Computed values

[harmonic transition-state theory on rev-vdW-DF2] reaction TiCpCl3* + Si* → TiCpCl2* + SiCl* on Si-terminated C49-TiSi2(021) (axes a < c < b) (remark: this method missed its lab check on barriers; the surface itself rearranges; a lower path, on which other bonds change too, may exist; the barrier may be too low, as DFT didn't follow the whole path): log10 k_b (s⁻¹ per site, unit coverages) at 300 °C = -5.4